Calculated properties

[RPBE] grain boundary diffusion of Cd along the Σ5 (310)[001] symmetric tilt grain boundary in fcc Cu (remark: the same calculation in r2SCAN missed its lab check; may depend on the cell's width): activation energy including any defect formation (along [001]) = 1.45 eV, activation energy in the easiest direction minus the bulk's = -0.03 eV, activation energy in the easiest direction minus the bulk's, plus the segregation energy = -0.91 eV